DFT results

r²SCAN gives triclinic NdYbHf2Si8C3N11 in P1 a density of 6.14 g/cm3 and a formation energy with respect to competing phases of 13 meV atom⁻¹.
r2SCAN+rVV10 gives skutterudite Sn3Ir2S3 a density of 8.37 g/cm3, a formation energy with respect to competing phases of -36 meV atom⁻¹ and a cohesion energy of 4.92 eV atom⁻¹. In the lab, IrSn1.5S1.5 (alloy, skutterudite-type, ordered anions, R-3) shows a density of 8.42 g/cm³ (298 K, X-ray density).
r²SCAN gives rhombohedral Al4B9 in R-3m a density of 3.05 g/cm3, a formation energy with respect to competing phases of -1 meV atom⁻¹, a cohesion energy of 5.46 eV atom⁻¹ and a density of states at the Fermi level of 0.10 per eV per atom.
r2SCAN+rVV10 gives orthorhombic scandium oxide bromide in Pnma a density of 3.88 g/cm3, a formation energy with respect to competing phases of 28 meV atom⁻¹ and a cohesion energy of 5.90 eV atom⁻¹.
r²SCAN gives orthorhombic CuSbTe in Pnma a density of 6.09 g/cm3, a cohesion energy of 2.98 eV atom⁻¹ and a density of states at the Fermi level of 0.028 per eV per atom.
rev-vdW-DF2 predicts that orthorhombic Cs3AuBr in Ama2 has a density of 3.86 g/cm3, a formation energy with respect to competing phases of 65 meV atom⁻¹ and a density of states at the Fermi level of 0.35 per eV per atom.
vdW-DF-cx predicts that monoclinic HfSe2S in P21/m has a density of 7.06 g/cm3 and a formation energy with respect to competing phases of -16 meV atom⁻¹.
r2SCAN+rVV10 predicts that monoclinic InSb3S6 in P21/m has a density of 4.48 g/cm3, a formation energy with respect to competing phases of 38 meV atom⁻¹ and a cohesion energy of 3.35 eV atom⁻¹.
r2SCAN+rVV10 predicts that Au2Al3 in P-3m1 has a density of 9.02 g/cm3, a formation energy with respect to competing phases of 92 meV atom⁻¹, a cohesion energy of 4.11 eV atom⁻¹ and a density of states at the Fermi level of 0.26 per eV per atom.
GGA-PBEsol gives Mo2SiAs in P-6m2 a density of 8.08 g/cm3, a formation energy with respect to competing phases of 88 meV atom⁻¹ and a density of states at the Fermi level of 0.50 per eV per atom.
r²SCAN gives cubic MnFe3Co4 in Im-3m a density of 8.27 g/cm3, a formation energy with respect to competing phases of -2 meV atom⁻¹, a cohesion energy of 4.75 eV atom⁻¹ and a density of states at the Fermi level of 0.17 per eV per atom.
r2SCAN+rVV10 gives rhombohedral KIrSe2 in R-3m a density of 7.19 g/cm3, a formation energy with respect to competing phases of -12 meV atom⁻¹ and a cohesion energy of 4.24 eV atom⁻¹.